Task: estimate the r2SCAN meta-GGA result for interstitial H in amorphous SnO2 (charge +1, as a hydroxyl whose O is bonded to Sn at 2.00 Å, Sn at 2.06 Å, with the next O 1.49 Å from H) (remark: a learned potential made the glass; this method's wavenumbers just missed their lab check).
Answer: harmonic O-H stretch wavenumber 2316 cm-1, O-H bond length 1.040 Å and Bader charge of H 0.65 e

Task: estimate the r2SCAN meta-GGA result for R3m InGaZnO4 with Hf substituted for 4% of the Zn atoms (4.9×10²⁰ cm⁻³) (Ga and Zn each in their own layers, periodic dopant array in the neutral charge state, lattice constrained to that of the undoped crystal (r2SCAN)) (remark: not checked against measurements).
Answer: mean linear lattice strain if the cell were freed 0.248 %, lattice strain along c if the cell were freed 0.355 %, lattice strain perpendicular to c if the cell were freed 0.194 %, linear lattice strain per dopant density 5.05 Å³ and calculated change in the band gap from the dopants' lattice strain alone -0.031 eV